Simulation summary

Formula  Space group  System  Functional  Remark  Formation energy [eV/atom]
TiCu2  Cmcm  -  DFT (r2SCAN)  doubtful: it includes the strain energy of another functional's geometry  -0.10
orthorhombic TiZrMgO5  Cmc21, no. 36  -  DFT (r2SCAN)  -  -3.37
orthorhombic TiCdN2  Pna21, no. 33  -  hybrid DFT (HSE06)  -  -0.80
tetragonal AuPdTi2Zr2  I-4m2, no. 119  -  PET-OMat-S (machine-learned potential)  -  -0.41
orthorhombic ZnCu2SiS3Se  Ama2, no. 40  -  SevenNet-0 (machine-learned potential)  -  -0.51
tetragonal RuMoV  P4/nmm, no. 129  -  DFT (r2SCAN)  -  -0.15
Mn2CrCGe  I4/mcm  -  hybrid DFT (HSE06)  doubtful: it includes the strain energy of another functional's geometry  0.40
monoclinic MoWNbSe6  Cm, no. 8  2D form, 1 layer thick  r²SCAN+D3(BJ)  -  -0.68
3C-RuBaO3  -  -  DFT (PBEsol)  doubtful  -1.83
trigonal MoSnPtS6  P312, no. 149  2D form, 1 layer thick  rVV10  -  -0.39
orthorhombic Al6RhIr5  Cmmm, no. 65  -  SevenNet-0 (machine-learned potential)  -  -0.98
orthorhombic AlNiCoZrY  Pmm2, no. 25  -  MACE-MPA-0 (machine-learned potential)  -  -0.45
monoclinic RhSc2GeSi  C2/m, no. 12  -  r²SCAN+SOC  doubtful: it includes the strain energy of another functional's geometry  -1.07
Mg2VO4  Fd-3m  -  DFT (PBEsol)  -  -2.58
Li4Al3GaSe8  I-4m2  -  rSCAN  doubtful: it includes the strain energy of another functional's geometry  -1.19
tetragonal FeMoTi2  P4/mmm, no. 123  -  DFT (LDA)  doubtful: it includes the strain energy of another functional's geometry  -0.23
Fr4Na3AgS4  C2/m  -  hybrid DFT (HSE06)  doubtful: it includes the strain energy of another functional's geometry  -0.85
monoclinic NbSr2N3  C2/c, no. 15  -  r²SCAN+D3(BJ)  -  -1.33
tetragonal ordered InAs0.5Sb0.5  I-42d, no. 122  -  hybrid DFT (HSE06)  doubtful: it includes the strain energy of another functional's geometry  -0.29
Ga4AlBN4Bi2  Cm  -  vdW-DF3-opt2  doubtful: it includes the strain energy of another functional's geometry  -0.05
tetragonal NbRb2O3F  I4mm, no. 107  -  GAM  doubtful: it includes the strain energy of another functional's geometry  -2.30
orthorhombic Co2Y7Te2  Imm2, no. 44  -  DFT (r2SCAN)  -  -0.64
pyrite PdSe2  -  -  rMS-RPBEl  -  -0.15
cubic RhTiAs  F-43m, no. 216  -  DFT (r2SCAN)  -  -1.02